[DFT-r2SCAN] ScZrC (space group C2/m): scandium electric field gradient (V_zz) = -0.61 ×10²¹ V/m², EFG asymmetry (Sc) = 0.46, Sc quadrupolar coupling magnitude = 3.23 MHz, highest nuclear quadrupole resonance frequency of scandium = 0.677 MHz, zirconium electric field gradient (V_zz) = -1.54 ×10²¹ V/m², EFG asymmetry (Zr) = 0.88
[DFT-r2SCAN] Li2Mg6Pd (space group P-3m1): product of resistivity and electron mean free path along the least favourable axis = 15.5 ×10⁻¹⁶ Ω m²
[r2SCAN+rVV10] Rb2SrCdBr6 (space group P21/c): average electron effective mass = 0.47 m₀
[r2SCAN+rVV10] Cd(C2H6OS)2(SCN)2 (space group P-1): average electron effective mass = 3.40 m₀
[r2SCAN+rVV10] C20H16Br2Fe2 (space group P21/c): iron electric field gradient (V_zz) = 11.8 ×10²¹ V/m², EFG asymmetry (Fe) = 0.02, bromine electric field gradient (V_zz) = 75.2 ×10²¹ V/m², EFG asymmetry (Br) = 0.03, Br quadrupolar coupling magnitude = 562 MHz, highest nuclear quadrupole resonance frequency of bromine = 281 MHz
[DFT-r2SCAN] NbVNiIr (space group Pmmm): nearest-neighbour Nb–Ni distance = 2.68 Å, nearest-neighbour V–Ir distance = 2.68 Å
[r2SCAN+rVV10] C10H12N4O3 (space group P21): nearest-neighbour H–O distance = 0.99 Å, nearest-neighbour C–H distance = 1.08 Å, nearest-neighbour C–N distance = 1.31 Å, nearest-neighbour C–O distance = 1.39 Å, d_NN(C–C) = 1.40 Å
[r2SCAN+rVV10] La2SnP (space group Cmcm): calculated energy band gap = 0.00 eV
[DFT-r2SCAN] Ti3VS6 (space group P-31c): max. atomic-sphere spin moment m_s = 1.98 Bohr magnetons
[DFT-r2SCAN] HfTi2Zn3 (space group P4/mmm): nearest-neighbour Ti–Zn distance = 2.70 Å, nearest-neighbour Hf–Zn distance = 2.84 Å
[r2SCAN+rVV10] CuNb2S6 (space group C2/m): copper electric field gradient (V_zz) = -0.81 ×10²¹ V/m², EFG asymmetry (Cu) = 0.67, Cu quadrupolar coupling magnitude = 4.29 MHz, highest nuclear quadrupole resonance frequency of copper = 2.30 MHz, niobium electric field gradient (V_zz) = -5.55 ×10²¹ V/m², EFG asymmetry (Nb) = 0.74
[DFT-r2SCAN] V3WIr4 (space group Pmmm), 193Ir Mössbauer effect: average isomer shift relative to Ir metal = 1.20 mm/s
[DFT-r2SCAN] ScMgIrZn (space group F-43m): real dielectric function ε_1(633 nm) = -3.1, ε_2 at 633 nm = 8.8
[DFT-HSE06] InOsO4 (space group P21/c): calculated minimum direct band gap = 1.73 eV
[DFT-r2SCAN] Ca2Cu4ZnSi3 (space group P-4m2): mean Bader charge on calcium atoms = 1.39 e, mean Bader charge on copper atoms = -0.45 e, mean Bader charge on zinc atoms = 0.08 e, mean Bader charge on silicon atoms = -0.36 e
[DFT-r2SCAN] Rb3SeF7 (space group P4/mbm): formation energy per atom = -2.47 eV/atom
[DFT-r2SCAN] Ca13Al14 (space group C2/m): mean atoms-in-molecules (AIM) basin volume for Ca = 16.4 Å^3, mean atoms-in-molecules (AIM) basin volume for Al = 34.6 Å^3
[r2SCAN+rVV10] C16H12CoN2O4 (space group Cc): nearest-neighbour H–C distance = 1.08 Å, nearest-neighbour C–O distance = 1.24 Å, d_NN(C–C) = 1.34 Å, nearest-neighbour N–C distance = 1.34 Å, nearest-neighbour Co–O distance = 1.94 Å
[r2SCAN+rVV10] FrCl5 (space group C2/m): mean Bader charge on francium atoms = 0.91 e, mean Bader charge on chlorine atoms = -0.18 e
[DFT-HSE06] C9H11ClCuN6 (space group Pmn21): calculated minimum direct band gap = 3.86 eV
[r2SCAN+rVV10] CuSiF6·4H2O (space group P21/c): band gap pressure coefficient = 6.3 meV/GPa, calculated dE_g/d ln V = -0.14 eV, calculated logarithmic volume derivative of the minimum direct bandgap = -0.26 eV, log-log slope of magnetic moment versus volume = 0.00, bulk modulus under hydrostatic loading = 22.4 GPa
[DFT-r2SCAN] CaPt5P (space group P4/mmm): nearest-neighbour Pt–P distance = 2.44 Å, nearest-neighbour Ca–Pt distance = 2.81 Å
[DFT-r2SCAN] Li2CuUS4 (space group P2/m): DOS at the Fermi level (SOC included) = 0.33 per eV per atom
[r2SCAN+rVV10 shifted to the HSE06 gap] K4CeY3Se8 (space group R-3m): static refractive index n(0) = 2.09, electronic part of the relative permittivity (ε_el) = 4.37, n at 589 nm = 2.16, Δn (long-wavelength limit) = 0.093, Δn at 589 nm = 0.110, Abbe number V_d = 22